Simulation summary

Task: estimate the PBEsol result for the (0001) face of hexagonal LaBr$_{3}$ (slab thickness = 20.0 Å).
Answer: surface energy σ 0.33 J m⁻²

Task: estimate the r²SCAN+SOC result for the (110) face of Pd$_{3}$CuIn$_{2}$ in P4/mmm (slab thickness = 9.2 Å) (remark: doubtful: it includes the strain energy of another functional's geometry).
Answer: surface energy σ 0.98 J m⁻²

Q: What does PBEsol give for the (101) surface of Ti5Ga3 in I4/mcm (6.6 Å film)?
A: The surface energy σ is 2.03 J m⁻².

Task: estimate the r²SCAN+rVV10 result for the (001) face of MnCo$_{5}$Ga$_{6}$ in Immm (slab thickness = 12.0 Å) (remark: doubtful: it includes the strain energy of another functional's geometry).
Answer: surface energy σ 1.68 J m⁻²

Q: What does r2SCAN give for the (001) face of TlZnCl$_{3}$ in C2/m (slab thickness = 9.7 Å)?
A: The surface energy σ is 0.08 J m⁻².

Task: estimate the LDA (VWN) result for the (001) surface of Y2Zr2N3 in C2/m (5.5 Å film) (remark: doubtful: it includes the strain energy of another functional's geometry).
Answer: surface energy σ 2.01 J m⁻²

Q: What does SevenNet-l3i5 (machine-learned potential) give for the (11-20) surface of La3ZnN in R-3c (7.0 Å film)?
A: The surface energy σ is 0.32 J m⁻².

Q: What does WC give for the (010) face of ordered Mg$_{0.2}$Cd$_{0.2}$Zn$_{0.6}$Te in Cm (slab thickness = 6.6 Å) (remark: doubtful: it includes the strain energy of another functional's geometry)?
A: The surface energy σ is 0.36 J m⁻².